Formula & Space group & Case & Functional & Result \\
\hline
V$_{2}$Se$_{3}$ & R$\bar{3}$ & - & PBEsol+DMFT & largest lasting moment of a d shell in the paramagnet 2.010 μB; largest instantaneous moment of a d shell 2.481 μB \\
Fe2CrCSn & P4/mmm & +2% biaxial strain in the (001) plane, other dimensions held & PBEsol+DMFT & largest lasting moment of a d shell in the paramagnet 1.112 μB; largest instantaneous moment of a d shell 2.156 μB; mass enhancement of the quasiparticles 2.685 \\
MgPd4O8 & R-3m & - & PBEsol+DMFT & largest lasting moment of a d shell in the paramagnet 1.691 μB; largest instantaneous moment of a d shell 1.770 μB \\
ZrCo$_{6}$P$_{4}$ & P$\bar{6}$m2 & - & PBEsol+DMFT & largest lasting moment of a d shell in the paramagnet 0.172 μB; largest instantaneous moment of a d shell 1.378 μB; mass enhancement of the quasiparticles 1.379 \\
Nb$_{2}$RuIrO$_{8}$ & Imm2 & (001) biaxial strain, ε = +1.5% & PBEsol+DMFT & largest lasting moment of a d shell in the paramagnet 0.807 μB; largest instantaneous moment of a d shell 1.436 μB \\
MnNi$_{7}$ & Fm$\bar{3}$m & at a pressure of 16 GPa & PBEsol+DMFT & largest lasting moment of a d shell in the paramagnet 3.344 μB; largest instantaneous moment of a d shell 3.541 μB \\
SnV4CGe4 & I-4m2 & - & PBEsol+DMFT & largest lasting moment of a d shell in the paramagnet 2.043 μB; largest instantaneous moment of a d shell 2.633 μB \\
Fe$_{5}$Al$_{6}$ & Immm & (010) biaxial strain, ε = +0.5% & PBEsol+DMFT & largest lasting moment of a d shell in the paramagnet 1.609 μB; largest instantaneous moment of a d shell 2.121 μB; mass enhancement of the quasiparticles 2.700 \\
Ta$_{4}$CrFe$_{3}$ & P4/mmm & - & PBEsol+DMFT & largest lasting moment of a d shell in the paramagnet 0.851 μB; largest instantaneous moment of a d shell 1.840 μB; mass enhancement of the quasiparticles 1.786 \\
Co$_{2}$NiCu & P2$_{1}$/m & [100] axis strained uniaxially by -3% & PBEsol+DMFT & largest lasting moment of a d shell in the paramagnet 0.937 μB; largest instantaneous moment of a d shell 1.619 μB; mass enhancement of the quasiparticles 2.346 \\
MnCu2Ga & Fm-3m & started as I4/mmm & PBEsol+DMFT & largest lasting moment of a d shell in the paramagnet 3.447 μB; largest instantaneous moment of a d shell 3.598 μB \\
Ta2W4Mo & R-3m & - & PBEsol+DMFT & largest lasting moment of a d shell in the paramagnet 0.076 μB; largest instantaneous moment of a d shell 1.706 μB; mass enhancement of the quasiparticles 1.011 \\